DFT results

We ran optB88-vdW on W2TaSi6 [No. 21] and found that its density of states N(E) averaged over approximately EF ± 0.2 eV is 0.262 states/eV per atom.

We ran DFT (PBE) on Ni2BaAsSb [No. 107] (uniaxial [001] strain of +3%) and found that its density of states N(E) averaged over approximately EF ± 0.2 eV is 0.722 states/eV per atom, its total energy per atom referenced to zero strain is 2.481 meV atom⁻¹ and its σ_uniaxial (tensile > 0) is 1.029 GPa.

We ran WC on MoNaO2 [No. 166] (+2.4% (0001) biaxial strain) and found that its density of states N(E) averaged over approximately EF ± 0.2 eV is 0.304 states/eV per atom and its mean Fermi speed is 5.985 10⁵ m/s.

When TaSiC2 [No. 156] is calculated with DFT-LDA, the density of states N(E) averaged over approximately EF ± 0.2 eV is 0.297 states/eV per atom.

We ran RPBE on MnP-type NiSi and found that its density of states N(E) averaged over approximately EF ± 0.2 eV is 0.291 states/eV per atom.

We ran r2SCAN meta-GGA on In8CdNi [No. 21] and found that its density of states N(E) averaged over approximately EF ± 0.2 eV is 0.408 states/eV per atom.

When Ta2NbTi2C5 [No. 160] (ε = -2.25% along [0001], all other strain components zero) is calculated with DFT (PBEsol), the density of states N(E) averaged over approximately EF ± 0.2 eV is 0.317 states/eV per atom, the total energy per atom referenced to zero strain is 9.534 meV atom⁻¹ and the σ_uniaxial (tensile > 0) is -12.89 GPa.

We ran DFT (PBEsol) on Pd4GeHf [P-6m2] and found that its density of states N(E) averaged over approximately EF ± 0.2 eV is 0.588 states/eV per atom.